First-principles data

ScB12 [Fm-3m]; rev-vdW-DF2 (remark: not checked against measurements); harmonic formation enthalpy at 298 K -0.231 eV/atom
clean W(110), reaction HfCp(NMe2)3 → C11H22HfN3* + H* (by C-H scission; HfCp(NMe2)3 = (cyclopentadienyl)tris(dimethylamido)hafnium) at a full inhibitor layer of butanal (bound by butanal → C4H7O* + ½ H2; 4.0 per nm²), 10 Pa gas pressure, 1.48 nm² cell; transition-state theory on optB88-vdW//r2SCAN+rVV10 (remark: not checked against measurements; a product has no bond to the surface, and might desorb; assumes that the H is carried off; with estimated vibrations); log10 of the site-normalized net reaction rate in s⁻¹ at 150 °C, with competing channels neglected -20.2; log10 of the site-normalized net reaction rate in s⁻¹ at 250 °C, with competing channels neglected -17.7; log10 of the site-normalized net reaction rate in s⁻¹ at 350 °C, with competing channels neglected -16.0
low-density non-crystalline InGaZnO4 (mass density 5.24 g/cm³), O atom (bonded to 1 In and 2 Zn; to 2 In and 2 Zn without the defect; 3.08 Å from the defect) at an O vacancy (charge +2; the missing O was bonded to 3 In and 1 Zn; nearest metals In at 2.4 Å, In at 2.6 Å, Zn at 2.8 Å, In at 3.2 Å and Zn at 3.3 Å); r2SCAN meta-GGA (remark: such values missed their lab check; a learned potential made the glass; includes a lasting rearrangement of the glass); nuclear quadrupole coupling constant C_Q of ¹⁷O 4.84 MHz; EFG asymmetry parameter η 0.04
O2CH⁻ + TiCl3 fragmentation channel in DEA to gaseous TiCl3(O2CH); r2SCAN-D4//ωB97X-D3(BJ) (remark: not checked against measurements); thermochemical threshold Eth(0 K) 0.82 eV
a-Si2N2O (NH2: 1.7 nm⁻², OH: 3.4 nm⁻², NH: 3.4 nm⁻²), reaction N-H* + Ru(EtCp)2 → N-Ru(EtCp)* + EtCpH (Ru(EtCp)2 = bis(ethylcyclopentadienyl)ruthenium), slab cell with a surface area of 1.18 nm²; r2SCAN+rVV10 (remark: its edge-sharing tetrahedra may be unusually reactive; one patch of a glass that a learned potential made; the slab has a lower form); d_Ru-N (new bond, product state) 1.96 angstrom
rutile TiO2 with 2 Dy for Ti and 1 O vacancy in 8 formula units, lowest arrangement found, stress-free, space group Imm2, the ideal rutile cell's axes a ≤ b; DFT (PBEsol) (remark: not checked against measurements); a 4.756 angstrom; unit cell parameter b 4.756 angstrom; unit-cell edge length c 3.128 angstrom; volume per f.u. 35.17 Å3; max(abs(α − 90°), abs(β − 90°), abs(γ − 90°)) 6.3 °
gas-phase ion-pair formation e⁻ + c-C3F6O → C3F5O⁺ (SMILES FC(F)(F)[C]1OC1(F)F) (rearranged) + F⁻ + e⁻, parent molecule: hexafluoropropylene oxide; ωB97M-V//ωB97X-D3(BJ) (remark: not checked against measurements); thermochemical threshold Eth(0 K) 10.07 eV
surface reaction BCl3_ads → BCl2_ads + Cl_ads on single-crystal Rh(111); r2SCAN+rVV10//rev-vdW-DF2 (remark: not checked against measurements; the slab's lower magnetic state isn't used); surface reaction energy ΔE, each adsorbate in its own cell -0.89 eV
rutile TiO2 with 1 Zr for Ti in 8 formula units, stress-free, space group C2/m; r2SCAN+rVV10 (remark: not checked against measurements); Zr effective coordination number 6; maximum zirconium offset with respect to its site in the ideal structure 0.00 angstrom; maximum oxygen offset with respect to its site in the ideal structure 0.13 angstrom
gas-phase dissociation Me-amd → CH3NCCH3 + NMe, parent molecule: the neutral radical of the N,N'-dimethylacetamidinato ligand; ωB97M-V//ωB97X-D3(BJ) (remark: not checked against measurements); 0 K bond dissociation energy 3.45 eV
amorphous HfO2 on amorphous InGaZnO4, O atom (bonded to 1 Al at 1.82 Å, 1 Ga at 1.90 Å and 1 In at 2.27 Å; bonded to the added Al; 6.5 Å into the amorphous InGaZnO4 from the interface) at Al on Ga's site with added H (charge +1; 6.1 Å into the amorphous InGaZnO4 from the interface) in a stack; HSE06 ΔSCF (remark: atoms' shifts narrowly missed their lab check; one small model of the interface); O 1s core-level shift (CLS) referenced to the same atom in the defect-free cell 0.44 eV
freestanding (100)-oriented film of θ-phase Al2O3 (C2/m, 6 cation layers thick), Miller indices referred to a 11.8 × 2.9 × 5.6 Å cell, 2×1 surface cell, 5 H2O adsorbed per 33 Å² cell on each surface; r2SCAN+rVV10 (remark: this method missed its lab check); surface formation energy (mean of both faces, relative to the crystal and free H2O at 0 K) -1.1 J/m2; energy of adsorption on the initially bare film, per H2O (negative when energetically favoured) -0.846 eV
isolated neutral Tc–I atom pair, state: lowest found, energy reference: free atoms; scalar-relativistic LDA (remark: not checked against measurements); E_int at R = 0.8 Å 635.2 eV; E_int at R = 0.9 Å 402.2 eV; E_int at R = 1 Å 261.9 eV; E_int at R = 1.1 Å 172.0 eV; E_int at R = 1.2 Å 112.7 eV; E_int at R = 1.3 Å 74.05 eV
Si-term. C40-NbSi2(10-10), clean flat surface, cut with its top layer 0.66 Å above the next (Si) layer, termination variant 1, primitive surface cell; PBEsol + Boltzmann transport (remark: the same calculation in r2SCAN missed its lab check on pure metals); diffuse scattering fraction 1 - p (0 for specular scattering) 0.279; ⟨Δρ·d⟩ per surface, average over current directions, thick film 9.01 μΩ cm nm; (ρ − ρ_bulk)·d per surface of a thick film, current parallel to [1-210] 8.08 μΩ cm nm; (ρ − ρ_bulk)·d per surface of a thick film, current parallel to [0001] 9.95 μΩ cm nm; surface diffuseness 1 − p of the unrelaxed structure (0 = fully specular) 0.264; thickness-normalised excess resistivity Δρ·d for one surface of a thick film, 100% diffuse scattering 32.24 μΩ cm nm
clean TiN(100), tricarbonyl(trimethylenemethane)ruthenium adsorbed on a full inhibitor layer of thiophene (bound by thiophene → C4H3S* + ½ H2; 3.9 per nm²), less one molecule per cell,, slab cell with a surface area of 1.78 nm²; r2SCAN+rVV10 (remark: not checked against measurements); E_ads of the molecule (negative = bound) -1.24 eV
diamond cubic Si [Fd-3m], B on Si's site next to a vacancy of Si, charge -1, spin 1, about C3v symmetry, nucleus: Si with 4 Si at 2.36 to 2.37 Å, 3.97 Å from the atom with the most spin, mean of 3 alike; HSE06 hybrid DFT; spin-up minus spin-down electron count in the atom's Voronoi cell 0.025 electrons; local s-channel spin population (PAW-sphere projection) 0.002 electrons; spin-up minus spin-down p occupation in the atom's PAW sphere 0.009 electrons; d contribution to the site's PAW-sphere spin magnetisation 0.001 electrons
reaction Mo((CH3)3CN)2(N(CH3)2)2* → Mo((CH3)3CN)(N(CH3)2)2* + (CH3)3CN* on Mo(110) precovered with 9.1 H per nm², lateral cell area: 1.75 nm²; harmonic transition-state theory on RPBE//rev-vdW-DF2 (remark: may be too fast, as any rise to the separated fragments isn't counted; the reactant is unbound in this method, so this means little); log10 of the forward rate coefficient in s⁻¹ at 200 °C 8.7; log10 of the forward rate coefficient in s⁻¹ at 300 °C 9.6; log10 of the forward rate coefficient in s⁻¹ at 400 °C 10.2
wurtzite Al0.75Sc0.25N with Lu on 4.17% of the cation sites, stress-free, one quasi-random Al34Sc12Lu2N48 cell; DFT-LDA; κ⊥ (static, perpendicular to c, fixed strain) 9.61; static relative permittivity εr along c at constant strain 12.96
NH2/NH-terminated amorphous Si3N4 (4.3 NH2/nm², 4.3 NH/nm²), MoO2Cl2 adsorbed on a full inhibitor layer of CF3COOH (bound by CF3COOH + NH2* → C2O2F3* + NH3; 3.4 per nm²), slab cell with a surface area of 1.16 nm²; transition-state theory on ωB97M-V//r2SCAN+rVV10 (remark: not checked against measurements; one patch of a glass that a learned potential made; the slab has a lower form; with estimated vibrations); activation energy for molecular desorption from the Arrhenius equation at 400 °C 0.80 eV; log10 k_des (k_des in s⁻¹) for desorption of the intact molecule at 250 °C 10.0; log10 k_des (k_des in s⁻¹) for desorption of the intact molecule at 400 °C 11.7; log10 k_des (k_des in s⁻¹) for desorption of the intact molecule at 550 °C 12.8
reaction Cu(acac)2* → Cu(acac)* + acac* on Al-terminated θ-CuAl2(001), acac: acetylacetonate; optB88-vdW//rev-vdW-DF2 (remark: the same calculation in rev-vdW-DF2 missed its lab check; the saddle has no imaginary mode on a rigid slab; the surface itself rearranges; it probably has a faster way to split); transition-state energy referenced to the vapor-phase reactant -4.51 eV
C [Fd-3m], interstitial C, in its lowest form at each charge; r2SCAN meta-GGA; relaxation volume ΔV_rel of the -1 charge state, Fermi energy at the valence band edge 11.1 Å3; relaxation volume (charge state -1, electron reservoir at the CBM) 10.3 Å3; min. slope of formation energy vs. (001) biaxial tensile strain across orientational variants of the defect, q = -1, EF = VBM -768 meV/%; (dE_f/dε_∥)_max over orientations, (001) biaxial strain, tension positive, q = -1, EF = E_VBM -142 meV/%; lowest slope of formation energy vs. tensile strain among defect orientations, uniaxial stress along [110], charge -1, Fermi level at the valence band maximum -379 meV/%; strain coefficient of the formation energy (tension positive) for uniaxial loading along [110] with free lateral relaxation, most positive over orientations, charge -1, Fermi level at EV -70 meV/%
gas-phase dissociation SbH2(iPr) → SbH2 + iPr; PBE0-D3(BJ)//ωB97X-D3(BJ) (remark: not checked against measurements); 0 K bond dissociation energy 2.04 eV
adsorbed atomic Br on the Si termination of C54-TiSi2(111) with Si preadsorbed at 18.4 atoms nm⁻², lateral cell area: 1.36 nm²; RPBE//rev-vdW-DF2 (remark: the same calculation in rev-vdW-DF2 missed its lab check on clean surfaces; the surface itself rearranges; the layer rearranges into a lower form than its reference; an adsorbed state may be short-lived; the layer is metastable); ΔE_ads (negative for stable adsorption) -3.02 eV; change in adsorbate binding energy from the clean surface (positive = weakened, negative = strengthened) -0.61 eV
electron-attachment-induced fragmentation of vapor-phase SiCl3(SH) into SiCl2(SH)⁻ and neutral Cl; ωB97M-V//ωB97X-D3(BJ) (remark: not checked against measurements); thermochemical threshold Eth(0 K) 1.92 eV